Computed values

| Compound | Space group | System | Theory | Remark | Result |
|---|---|---|---|---|---|
| Rb$_{4}$HCl$_{2}$Br | P2/m | [100] axis strained uniaxially by -1% | HSE06 | - | computed smallest direct gap 4.685 eV; energy relative to the unstrained cell 0.180 meV/atom; uniaxial stress, positive in tension -0.157 GPa |
| WZrSi$_{2}$ | Imm2 | - | HSE06 | - | volume 16.4 Å³/atom |
| KMg$_{4}$P$_{3}$ | P4/mmm | - | MGGAC | - | mean electron effective mass 0.42 m_e |
| N$_{2}$S$_{3}$O | Cc | - | HSE06+D3(BJ) | without LO-TO splitting | highest zone-center phonon frequency 1137 cm-1 |